[r²SCAN+rVV10] beta-Si3N4 (0001) surface bearing 6.0 NH2 and 6.0 NH per nm², etch step (*N)2(*NH)Si(NH2) + FNO(g) → (*N)2(*NH)SiF + NH2(NO)(g) (FNO replacing NH2), 1.50 nm² cell: qTS(Si) of the reacting atom (Bader) = 3.23 e, qTS(F) of the reacting atom (Bader) = -0.78 e
[r²SCAN+rVV10] a-SiO2 (4.1 OH/nm²), reaction [C6H4N3]* + Hf(NMe2)4 → NMe2* + [C6H4N3]Hf(NMe2)3 (Hf(NMe2)4 = tetrakis(dimethylamido)hafnium) at a full inhibitor layer of benzotriazole (bound by benzotriazole + OH* → C6H4N3* + H2O; 2.1 per nm²), 1.45 nm² cell (remark: an unconfirmed saddle; one patch of a glass that a learned potential made; the slab has a lower form): Bader atomic charge of the Si atom taking part in the reaction, at the transition state = 3.28 e, Bader atomic charge of the Hf atom taking part in the reaction, at the transition state = 2.45 e